First-principles data

At the r2SCAN+rVV10 level, magnesium dibromide (P-3m1, #164) (remark: without LO-TO splitting) shows a maximum zone-center phonon frequency (no LO-TO splitting) of 304 cm^-1.

According to DFT-r2SCAN, SrIrF$_{6}$ (R-3, #148) has a calculated energy gap of 0.48 eV.